crystal & case & functional & remark & activation energy for reaction out of the adsorbed state from the Arrhenius equation at 250 °C [eV] & log10 of the pre-exponential factor for the reaction from the adsorbed state in s⁻¹ at 250 °C & base-10 logarithm of the unimolecular rate constant from the adsorbed state in s⁻¹ at 250 °C & log10(k_−1/s⁻¹) for the reverse step at 250 °C & log10 of the reaction probability per impingement at T = 250 °C \\
\hline
OH-terminated amorphous HfO2 (6.7 OH nm⁻²) & reaction C11H19O2* + H2O → Hthd + OH* at a full inhibitor layer of 2,2,6,6-tetramethyl-3,5-heptanedione (enol) (bound by Hthd + OH* → C11H19O2* + H2O; 1.7 per nm²), 1.19 nm² cell, gas at 10 Pa & transition-state theory on r2SCAN+rVV10 & this method missed its lab check on layers' densities and losses; crowded by its periodic images; one patch of a glass that a learned potential made & 1.86 & 13.1 & -4.8 & 12.4 & -11.5 \\